Computed values

NaLi4Cu3F12 in Im-3, #204; DFT-r2SCAN; Bader partial charge averaged over Na sites 0.92 e; Bader partial charge averaged over Li sites 0.92 e; Bader partial charge averaged over Cu sites 1.45 e; Bader partial charge averaged over F sites -0.74 e
WNi6Rh2 in C2/m; DFT-r2SCAN; Bader partial charge averaged over W sites 1.02 e; Bader partial charge averaged over Ni sites -0.02 e; Bader partial charge averaged over Rh sites -0.44 e
Ba2AsTe4 in P2_1/m, #11; r2SCAN+rVV10; Bader partial charge averaged over Ba sites 1.40 e; Bader partial charge averaged over As sites -0.07 e; Bader partial charge averaged over Te sites -0.68 e
Sr2PtIrN2 in Pmmm; DFT-r2SCAN; Bader partial charge averaged over Sr sites 1.47 e; Bader partial charge averaged over Pt sites -0.15 e; Bader partial charge averaged over Ir sites -0.21 e; Bader partial charge averaged over N sites -1.29 e
Na6W6O19(SeO3)2 in C2, #5; DFT-r2SCAN; Bader partial charge averaged over Na sites 0.90 e; Bader partial charge averaged over W sites 3.10 e; Bader partial charge averaged over Se sites 2.08 e; Bader partial charge averaged over O sites -1.13 e
K2Hg2PtCl8 in C2/m, #12; r2SCAN+rVV10; Bader partial charge averaged over K sites 0.88 e; Bader partial charge averaged over Hg sites 0.90 e; Bader partial charge averaged over Pt sites 0.58 e; Bader partial charge averaged over Cl sites -0.52 e
Na2Ni3O7 in P-1; r2SCAN+U; Bader partial charge averaged over Na sites 0.89 e; Bader partial charge averaged over Ni sites 1.54 e; Bader partial charge averaged over O sites -0.91 e
SrInGa2 in Pnma, #62; DFT-r2SCAN; Bader partial charge averaged over Sr sites 1.38 e; Bader partial charge averaged over In sites -0.16 e; Bader partial charge averaged over Ga sites -0.61 e